When AgMgGaSe$_{3}$ (Cm) is calculated with r²SCAN+rVV10, the theoretical density is 4.84 g/cm³, the E$_{hull}$ (compound itself excluded from the hull) is 37 meV atom⁻¹ and the E$_{coh}$ per atom is 3.48 eV/atom.
When ZrWGe (P4/nmm) is calculated with r²SCAN, the theoretical density is 10.86 g/cm³, the E$_{coh}$ per atom is 6.31 eV/atom and the electronic density of states at the Fermi level N(E$_{F}$) is 0.603 per eV per atom.
We ran r²SCAN on RbSc$_{2}$F$_{7}$ (Cmmm) and found that its theoretical density is 3.58 g/cm³, its E$_{hull}$ (compound itself excluded from the hull) is -10 meV atom⁻¹ and its E$_{coh}$ per atom is 5.56 eV/atom.
We ran r²SCAN on KBiTi2O6 (P4mm) and found that its theoretical density is 5.74 g/cm³, its E$_{hull}$ (compound itself excluded from the hull) is 24 meV atom⁻¹ and its E$_{coh}$ per atom is 5.61 eV/atom. In the lab, K0.5Bi0.5TiO3 (alloy, tetragonal, P4mm) shows a density of 5.77 g/cm³ (ceramic, 298 K, X-ray density, powder XRD Rietveld).
When RbScTiV$_{2}$O$_{8}$ (Cm) is calculated with r²SCAN+U, the theoretical density is 4.35 g/cm³ and the E$_{hull}$ (compound itself excluded from the hull) is 34 meV atom⁻¹.
We ran PBEsol on LaTe$_{2}$S (Cmcm) and found that its theoretical density is 6.35 g/cm³ and its electronic density of states at the Fermi level N(E$_{F}$) is 0.16 per eV per atom.
When LiLuPt3Be13 (Imm2) is calculated with r²SCAN, the theoretical density is 8.15 g/cm³, the E$_{hull}$ (compound itself excluded from the hull) is 36 meV atom⁻¹ and the E$_{coh}$ per atom is 4.49 eV/atom.
When CaCu$_{4}$Au (F$\bar{4}$3m) is calculated with r²SCAN, the theoretical density is 9.18 g/cm³, the E$_{hull}$ (compound itself excluded from the hull) is 75 meV atom⁻¹, the E$_{coh}$ per atom is 3.72 eV/atom and the electronic density of states at the Fermi level N(E$_{F}$) is 0.44 per eV per atom.
When CaCoN (P42/mmc) is calculated with r²SCAN, the theoretical density is 4.20 g/cm³, the E$_{hull}$ (compound itself excluded from the hull) is -21 meV atom⁻¹ and the E$_{coh}$ per atom is 4.58 eV/atom.
When alpha-Zn$_{3}$P$_{2}$ (P4$_{2}$/nmc) is calculated with r²SCAN, the theoretical density is 4.69 g/cm³, the E$_{hull}$ (compound itself excluded from the hull) is -73 meV atom⁻¹ and the E$_{coh}$ per atom is 2.51 eV/atom. In experiments on it, the density is 4.55 g/cm³ (tetragonal D5_9 type).
We ran r²SCAN on ScTiB4 (P6/mmm) and found that its theoretical density is 4.07 g/cm³, its E$_{hull}$ (compound itself excluded from the hull) is 7 meV atom⁻¹, its E$_{coh}$ per atom is 6.58 eV/atom and its electronic density of states at the Fermi level N(E$_{F}$) is 0.22 per eV per atom.
We ran r²SCAN+U on Hf$_{2}$MoO$_{6}$ (P$\bar{1}$) and found that its theoretical density is 9.06 g/cm³ and its E$_{hull}$ (compound itself excluded from the hull) is 76 meV atom⁻¹.
We ran r²SCAN on Ti$_{3}$InO (Pm$\bar{3}$m) and found that its theoretical density is 6.11 g/cm³ and its electronic density of states at the Fermi level N(E$_{F}$) is 0.63 per eV per atom.
When GaAl$_{6}$Sb$_{7}$ (R3) is calculated with r²SCAN, the theoretical density is 4.38 g/cm³, the E$_{hull}$ (compound itself excluded from the hull) is 1 meV atom⁻¹ and the E$_{coh}$ per atom is 3.28 eV/atom.
We ran r²SCAN on Sc$_{2}$SiBSe (P$\bar{6}$m2) and found that its theoretical density is 4.37 g/cm³, its E$_{coh}$ per atom is 5.46 eV/atom and its electronic density of states at the Fermi level N(E$_{F}$) is 0.331 per eV per atom.
When IrSCl (P6$_{3}$mc) is calculated with vdW-DF-cx, the theoretical density is 7.34 g/cm³ and the E$_{hull}$ (compound itself excluded from the hull) is 62 meV atom⁻¹.
We ran r²SCAN on BeWO$_{4}$ (I4$_{1}$/amd) and found that its theoretical density is 7.91 g/cm³, its E$_{hull}$ (compound itself excluded from the hull) is 97 meV atom⁻¹ and its E$_{coh}$ per atom is 6.29 eV/atom.
We ran r²SCAN on TlSc$_{2}$InTe$_{3}$Se (R3m) and found that its theoretical density is 6.05 g/cm³, its E$_{hull}$ (compound itself excluded from the hull) is 41 meV atom⁻¹, its E$_{coh}$ per atom is 3.86 eV/atom and its electronic density of states at the Fermi level N(E$_{F}$) is 0.02 per eV per atom.
We ran r²SCAN on KHf$_{4}$Al$_{4}$C$_{7}$ (P$\bar{3}$m1) and found that its theoretical density is 7.62 g/cm³, its E$_{coh}$ per atom is 6.46 eV/atom and its electronic density of states at the Fermi level N(E$_{F}$) is 0.053 per eV per atom.
We ran r²SCAN on Y$_{2}$(CN$_{2}$)$_{3}$ (C2/m) and found that its theoretical density is 3.53 g/cm³, its E$_{hull}$ (compound itself excluded from the hull) is -216 meV atom⁻¹ and its E$_{coh}$ per atom is 6.37 eV/atom.
We ran r²SCAN on Pt5Te4 (P21/c) and found that its theoretical density is 12.55 g/cm³, its E$_{hull}$ (compound itself excluded from the hull) is 4 meV atom⁻¹, its E$_{coh}$ per atom is 4.50 eV/atom and its electronic density of states at the Fermi level N(E$_{F}$) is 0.33 per eV per atom.
We ran r²SCAN on CaZnSiH (P4/nmm) and found that its theoretical density is 3.53 g/cm³, its E$_{hull}$ (compound itself excluded from the hull) is 108 meV atom⁻¹, its E$_{coh}$ per atom is 3.00 eV/atom and its electronic density of states at the Fermi level N(E$_{F}$) is 0.27 per eV per atom.
When Os2TiAl (Fm-3m) is calculated with r²SCAN, the theoretical density is 13.42 g/cm³, the E$_{hull}$ (compound itself excluded from the hull) is -10 meV atom⁻¹, the E$_{coh}$ per atom is 6.79 eV/atom and the electronic density of states at the Fermi level N(E$_{F}$) is 0.62 per eV per atom.
We ran r²SCAN on LiBC (R3m) and found that its theoretical density is 2.06 g/cm³, its E$_{hull}$ (compound itself excluded from the hull) is 50 meV atom⁻¹ and its E$_{coh}$ per atom is 5.51 eV/atom.
We ran r²SCAN on LuInSe$_{2}$ (R$\bar{3}$m) and found that its theoretical density is 6.76 g/cm³ and its E$_{coh}$ per atom is 4.38 eV/atom.
We ran r²SCAN on CsBa$_{5}$Ta$_{4}$Nb$_{2}$O$_{18}$ (P4/mmm) and found that its theoretical density is 8.11 g/cm³, its E$_{hull}$ (compound itself excluded from the hull) is 46 meV atom⁻¹, its E$_{coh}$ per atom is 6.63 eV/atom and its electronic density of states at the Fermi level N(E$_{F}$) is 0.22 per eV per atom.
We ran r²SCAN on Ca$_{3}$Fe$_{2}$O$_{7}$ (P2$_{1}$) and found that its theoretical density is 4.22 g/cm³, its E$_{hull}$ (compound itself excluded from the hull) is 1 meV atom⁻¹ and its E$_{coh}$ per atom is 5.39 eV/atom.
We ran r²SCAN on Sc$_{6}$Fe$_{16}$Ga$_{7}$Ge (Fm$\bar{3}$m) and found that its theoretical density is 6.44 g/cm³, its E$_{hull}$ (compound itself excluded from the hull) is 109 meV atom⁻¹, its E$_{coh}$ per atom is 4.31 eV/atom and its electronic density of states at the Fermi level N(E$_{F}$) is 0.51 per eV per atom.
We ran PBEsol on Rh3Sn2Sb (P-62m) and found that its theoretical density is 9.61 g/cm³, its E$_{hull}$ (compound itself excluded from the hull) is 91 meV atom⁻¹ and its electronic density of states at the Fermi level N(E$_{F}$) is 0.52 per eV per atom.
When FeW$_{2}$O$_{6}$ (P$\bar{1}$) is calculated with r²SCAN+U, the theoretical density is 7.99 g/cm³ and the E$_{hull}$ (compound itself excluded from the hull) is 87 meV atom⁻¹.
We ran r²SCAN+rVV10 on KHg2NbMo2Te2Se4 (Cm) and found that its theoretical density is 7.08 g/cm³, its E$_{hull}$ (compound itself excluded from the hull) is 103 meV atom⁻¹ and its E$_{coh}$ per atom is 3.67 eV/atom.
We ran rev-vdW-DF2 on Hg$_{3}$S$_{2}$O$_{7}$ (P1) and found that its theoretical density is 5.92 g/cm³ and its E$_{hull}$ (compound itself excluded from the hull) is 45 meV atom⁻¹.